Simulation summary

[GGA-PBEsol] Ru2Tc2ThB4 (P42, no. 77): total magnetic moment per atom = 0.00 μ_B/atom
[HSE] Ga3RbS5 (P21, no. 4): theoretical Eg (direct) = 2.93 eV